First-principles data

La4AsTeSe2 (space group P2/m) by r²SCAN+rVV10 => absorption cross section per unit volume of a small sphere in water from 400 to 700 nm 13 μm²/μm³, absorption cross section per unit volume of a small sphere in water from 700 to 1350 nm 26 μm²/μm³
lanthanum yttrium sulfide LaYS2 (space group R-3m) by r²SCAN => absorption cross section per unit volume of a small sphere in water from 400 to 700 nm 58 μm²/μm³, absorption cross section per unit volume of a small sphere in water from 700 to 1350 nm 5.1 μm²/μm³
silver rhodium tin sulfide AgRhSnS3 (space group Cmcm) by r²SCAN => absorption cross section per unit volume of a small sphere in water from 400 to 700 nm 11 μm²/μm³, absorption cross section per unit volume of a small sphere in water from 700 to 1350 nm 3.1 μm²/μm³
Sc2Pt2GeSi3 (space group Cm) by r²SCAN => absorption cross section per unit volume of a small sphere in water from 400 to 700 nm 12 μm²/μm³, absorption cross section per unit volume of a small sphere in water from 700 to 1350 nm 4.0 μm²/μm³
La3ZrIn12 (space group P4/mmm) by r²SCAN => absorption cross section per unit volume of a small sphere in water from 400 to 700 nm 16 μm²/μm³, absorption cross section per unit volume of a small sphere in water from 700 to 1350 nm 3.9 μm²/μm³
Ni5B3 (space group I4/mcm) by r²SCAN => absorption cross section per unit volume of a small sphere in water from 400 to 700 nm 22 μm²/μm³, absorption cross section per unit volume of a small sphere in water from 700 to 1350 nm 4.1 μm²/μm³
CsNa2Te2 (space group P21/m) by r²SCAN+rVV10 => absorption cross section per unit volume of a small sphere in water from 400 to 700 nm 2.6 μm²/μm³, absorption cross section per unit volume of a small sphere in water from 700 to 1350 nm 8.5 μm²/μm³
Y8Ge3Te5 (space group R-3m) by r²SCAN+rVV10 => absorption cross section per unit volume of a small sphere in water from 400 to 700 nm 14 μm²/μm³, absorption cross section per unit volume of a small sphere in water from 700 to 1350 nm 5.2 μm²/μm³